Simulation summary

With WC, we obtain for Ru2CoPtAl4 (P4/mmm) a density of states within about 0.2 eV of the Fermi energy of 0.425 states/eV per atom.
Calculations on HfTiGe2 (Pmma) with GGA-PBE yield a density of states within about 0.2 eV of the Fermi energy of 0.482 states/eV per atom.
With r²SCAN, we obtain for TiGeSi (C2/c, #15) a density of states within about 0.2 eV of the Fermi energy of 0.336 states/eV per atom.
With rev-vdW-DF2, we obtain for SnWSe4 (P2/m, #10) (external pressure of 1 GPa) a density of states within about 0.2 eV of the Fermi energy of 0.390 states/eV per atom.
Calculations on HfZrTiN3 (Imm2, #44) ((001) biaxial strain, ε∥ = +1.5%, ε⊥ = 0) with GGA-PBEsol yield a density of states within about 0.2 eV of the Fermi energy of 0.392 states/eV per atom, an elastic strain energy of 9.520 meV atom⁻¹ and an average in-plane stress (tensile positive) of 9.303 GPa.
Calculations on Ta2WCrN2 (P4mm, #99) with GGA-PBE yield a density of states within about 0.2 eV of the Fermi energy of 0.283 states/eV per atom.
With revTPSS, we obtain for HfTaNb2N4 (P2/m, #10) (external pressure of 10 GPa) a density of states within about 0.2 eV of the Fermi energy of 0.379 states/eV per atom.
Calculations on Cu2NiSnS4 (I-42m, #121) with GGA-PBEsol yield a density of states within about 0.2 eV of the Fermi energy of 0.701 states/eV per atom, a degree of spin polarisation around EF of -15.57 % and a largest single-site spin moment (m_max) of 0.396 μB.
With GGA-PBEsol, we obtain for HgSiN2 (P3m1, #156) (external pressure of 10 GPa) (remark: doubtful) a density of states within about 0.2 eV of the Fermi energy of 0.078 states/eV per atom.
With GGA-PBE, we obtain for K2AuAlI6 (P4/mmm, #123) (external pressure of 2 GPa) a density of states within about 0.2 eV of the Fermi energy of 0.094 states/eV per atom.
Calculations on PdCoO2 delafossite (ε_[11-20] = -1%, uniaxial) with GGA-PBEsol (remark: doubtful) yield a density of states within about 0.2 eV of the Fermi energy of 0.176 states/eV per atom.
With LAK, we obtain for Mn3Sn (P63/mmc, #194) ((0001) plane strained biaxially by +1%) (remark: doubtful) a density of states within about 0.2 eV of the Fermi energy of 0.682 states/eV per atom and a degree of spin polarisation around EF of -24.82 %.